trigonal Al1 In1 O6 W1 (space group P321, #150) / a fit to the RPA's screening (on r²SCAN's bands) / inverse range of the screening 1.42 Å⁻¹
orthorhombic Be4 S3 Se1(210) surface (space group Pmn2<sub>1</sub>, #31) / DFT-r2SCAN / surface energy 0.59 J/m²
rhombohedral Au3 Ca1 Nb5 O30 Ta6 (space group R3, #146) / DFT-r2SCAN / magnetic moment 0.00 μB per atom
rhombohedral F6 Ni1 Zn1 (space group R-3, #148) / HSEsol / theoretical least direct gap 3.91 eV / density 4.48 g/cm³ / energy above competing phases -38 meV/atom
cubic Al1 As4 Si3 (space group P4<sub>3</sub>32, #212) / DFT-HSE06 / volume 23.5 Å³ per atom
tetragonal Cs1 Mg4 P3 (space group P4/mmm, #123) / r²SCAN+rVV10 / bulk modulus 35 GPa
monoclinic O15 Ti8 (space group C2/m, #12) / DFT-r2SCAN / density 3.70 g/cm³ / energy above competing phases 36 meV/atom / cohesive energy 6.74 eV/atom
hexagonal B1 Ni6 Si2 (space group P-62m, #189) / DFT-r2SCAN / magnetic moment 0.00 μB per atom
pyrochlore Pb<sub>2</sub>Ir<sub>2</sub>O<sub>7</sub>, v<sub>O</sub><sup>0</sup> center / DFT-r2SCAN / change of the net moment by a vacancy 0.00 μB
Mg2ZnWN4 (space group Pmn21), (010) surface / r²SCAN+rVV10 / surface energy 1.41 J/m²
monoclinic F6 Si1 Sn1 (space group C2/c, #15) / r²SCAN+rVV10 / magnetic moment 0.00 μB per atom
trigonal Hf2 N2 Te1 (space group P-3m1, #164) / DFT-PBEsol / magnetic moment 0.00 μB per atom
rhombohedral B4 Ga3 In1 O12 (space group R32, #155) / r²SCAN+rVV10 / density-of-states mass of the electrons 0.48 mₑ / density-of-states mass of the holes 11.04 mₑ / electrons' least distance to the next band, among the states near their edge 3.61 eV / electron mass in the lightest direction 0.45 mₑ / electron mass in the heaviest direction 0.57 mₑ / distance from the electrons' edge to the other spin's 0.00 eV
PuNi3-type PrNi<sub>3</sub> / DFT-r2SCAN / bulk modulus 130 GPa
monoclinic Hg1 In4 Se1 Te2(20-1) surface (space group P2/m, #10) / r²SCAN+rVV10 (remark: perhaps lowered by a distortion) / surface energy 0.46 J/m²
tetragonal Se1 Si6 (space group I-4m2, #119) / DFT-HSE06 / theoretical band gap 0.78 eV